First-principles data

Crystal; Symmetry; Case; Method; Remark; Result
intermetallic TaTi₂; Fd3̄m, cubic; -; PET-OMat-S (machine-learned potential); -; "Voigt–Reuss–Hill shear modulus 12.76 GPa; Young's modulus (Voigt–Reuss–Hill average) 36.95 GPa; elastic constant C11 148.8 GPa; elastic constant C12 101.8 GPa; elastic constant C44 8.28 GPa; Hill-averaged Poisson ratio 0.448"
magnesium cadmium telluride (Mg₂Cd₅Te₇); R3m, rhombohedral; -; WC; doubtful: it includes the strain energy of another functional's geometry; E_form -0.47 eV per atom
BeCd₂SeTe₂; Imm2, orthorhombic; at the lattice parameters of BeZn₂SeTe₂; DFT-HSE06; -; CBM effective mass 0.38 m₀
C4HN5; P21/c; +2.4% biaxial strain in the (010) plane, other dimensions held; rVV10; -; "ΔE vs. the undeformed cell 2.095 meV/atom; mean in-plane normal stress in the tension-positive convention 1.015 GPa"
CoSn2; Fddd; -; DFT-PBEsol; -; average DOS within approximately ±0.4 eV of the Fermi level 0.585 states/eV per atom
intermetallic Y₄Pt₃Ga; Pmm2, orthorhombic; (001) biaxial strain, ε = +1%; PET-OMAD-S (machine-learned potential); -; mean atomic volume 22.0 Å³ per atom
HfZr₂PtAu₂Al₃; Amm2, orthorhombic; (001) biaxial strain, ε = -3%; DFT-PBEsol; -; "average DOS within approximately ±0.2 eV of the Fermi level 0.363 states/eV per atom; ΔE vs. the undeformed cell 27.38 meV/atom; mean in-plane normal stress in the tension-positive convention -8.122 GPa"
Mn4CoPtNi4; P4/m; +3% biaxial strain in the (001) plane; DFT-PBEsol; not the ground state; total magnetic moment per atom 1.68 μB per atom
Cr₂OSBr₂; Pmmn, orthorhombic; -; TM; doubtful; CBM effective mass 1.40 m₀
Hf3NbC2Si2; P-3m1; P-3m1 order with 0% unlike pairs; DFT-PBEsol; -; computed electronic band gap 0.00 eV
CH₄N₂Se; P4/nmm, tetragonal; -; SevenNet-0+D3(BJ) (machine-learned potential); doubtful: it relaxed to a cell whose proportions differ from the given one's by over 8%; K_0 23 GPa
ordered Ag₂In₀.₅Ga₂.₅; Cm, monoclinic; at the lattice parameters of Pd₄InGa₅; DFT-r2SCAN; -; average DOS within approximately ±0.2 eV of the Fermi level 0.296 states/eV per atom
NaFeH3; P63/mmc; spins 90° spiral; DFT-r2SCAN; doubtful: the result may have an error that comes from the set-up or the analysis; largest atomic spin magnetic moment 1.567 μB
FrKCuAuTe2; P3m1; -; PET-MAD-S 1.6 (machine-learned potential); -; "elastic constant C44 11.26 GPa; Hill-averaged Poisson ratio 0.281; longitudinal acoustic velocity (polycrystalline average) 2.735 km/s; polycrystalline transverse sound velocity 1.508 km/s; θ_D from the mean sound velocity 155.2 K"
Na₂SiMoN₄; I4̄, tetragonal; -; DFT-HSE06; -; "elastic constant C33 120.5 GPa; elastic constant C44 62.89 GPa; Hill-averaged Poisson ratio 0.248; longitudinal acoustic velocity (polycrystalline average) 6.617 km/s; polycrystalline transverse sound velocity 3.829 km/s; θ_D from the mean sound velocity 531.5 K"
W₂TiSiC₄; P3m1, trigonal; -; PET-MAD-S 1.6 (machine-learned potential); -; "elastic constant C44 64.20 GPa; Hill-averaged Poisson ratio 0.343; longitudinal acoustic velocity (polycrystalline average) 5.984 km/s; polycrystalline transverse sound velocity 2.929 km/s; θ_D from the mean sound velocity 425.8 K"